Cu at an interstitial site (Cu_i) in monoclinic HfO2 (charge 0, spin 1/2, about C1 symmetry, nucleus: O with 4 Hf at 2.09 to 2.30 Å and 1 Cu at 2.20 Å, 2.2 Å from the atom with the most spin) was studied in PBEsol on HSE06 geometries (remark: this charge is never the stable one), where its isotropic ¹⁷O HFCC equals -48.3 MHz, its anisotropic ¹⁷O hyperfine coupling constant b (A∥ = a + 2b) equals -10.7 MHz, its ¹⁷O nuclear quadrupole coupling e²Qq/h equals 1.34 MHz and its net unpaired spin inside the atomic Voronoi polyhedron equals 0.078 electrons.
HfO2 doped with 6.25% Mo (cation-site basis) in the polar orthorhombic Pca2_1 phase, with 3.12% cation vacancies (cation-site basis) as charge compensation (zero pressure, single Hf29Mo2O64 SQS realization, lowest switching path found with all atoms free to move independently, 32 f.u.) was studied in r2SCAN+rVV10 (remark: not checked against measurements; the saddle is unconfirmed), where its activation barrier for ferroelectric switching equals 47.3 meV per formula unit.
Within RPBE on PBEsol geometries, interstitial S at the prismatic ⟨a⟩ edge dislocation in Ti (P63/mmc) (Burgers vector 1/3⟨11-20⟩, line along [0001], glide plane (1-100), one defect per 9.2 Å of line) (remark: the same calculation in r2SCAN missed its lab check in other metals) is found to have a segregation energy to the dislocation, sign chosen so that positive means attraction of 0.65 eV.
gaseous PH(CF3) (name: hydrido(trifluoromethyl)phosphorus) was studied in ωB97M-V without VV10//ωB97X-D3(BJ), where its dipole moment equals 1.77 D.
the gas-phase electron-impact dissociative ionization CH2SH + e⁻ → H⁺ + H2CS + 2e⁻ (parent molecule: sulfanylmethyl radical) was studied in r2SCAN-D4//ωB97X-D3(BJ) (remark: not checked against measurements), where its thermochemical threshold at 0 K equals 15.69 eV.
Within r2SCAN+rVV10, GaEt3 adsorbed on a free sheet of graphene (coverage 0.77 per nm², intact) is found to have a slab deformation energy of 0.00 eV, a deformation energy of the adsorbate of 0.01 eV, a ΔE_int of the deformed adsorbate and slab of -0.70 eV and an E_c^nl contribution to E_ads of -0.45 eV.
the aqueous cleavage of the Si-H bond of Si(NH2)3-H (a cluster model of hydrogen-rich nitride or polysilazane) by OH⁻ (3 further explicit waters, etchant at 1 mol/L, associative path) was studied in PBE0-D3(BJ)/SMD//B3LYP-D4 (remark: this method missed its lab check), where its G(product complex) − G(separated reactants) at 25 °C equals -69.3 kJ/mol.
a freestanding ZrO2 membrane with (001) faces and 6 cation layers, derived from the centrosymmetric Pbcn polymorph (top and bottom surfaces each with 1 H2O added per 28 Å², Miller indices of the 5.0 × 5.6 × 5.2 Å cell) was studied in PBEsol on r2SCAN+rVV10 geometries (remark: not checked against measurements; the Pbcn crystal isn't quite a minimum; it may have no barrier to the lower form; sensitive to the arrangement of H; only metastable), where its absolute difference in E_vac between the top and bottom surfaces equals 0.00 eV.